First-principles data

formula	symmetry	method	remark	result
CdSnPAs	R3m	MACE-MPA-0 (machine-learned potential)	-	elastic stiffness constant C44 11.35 GPa; Hill-averaged Poisson ratio 0.346; polycrystalline longitudinal sound velocity 3.633 km/s; S-wave velocity of the polycrystalline material 1.761 km/s; Debye temperature derived from elastic moduli 194.2 K
Ba2SrCaSe4	P2/m	r²SCAN	doubtful	average electron effective mass 0.41 mₑ